Calculated properties

With r2SCAN+U, we obtain for SnCrO4 [P2_1/c, no. 14] an elastic modulus c11 of 315 GPa, an elastic modulus c12 of 185 GPa, an elastic modulus c13 of 144 GPa, an elastic modulus c22 of 306 GPa, an elastic modulus c23 of 178 GPa and an elastic modulus c33 of 391 GPa.
Calculations on PtCr3 [Pm-3n, no. 223] with r2SCAN yield an elastic modulus c11 of 284 GPa, an elastic modulus c12 of 42.9 GPa and an elastic modulus c44 of 79.3 GPa.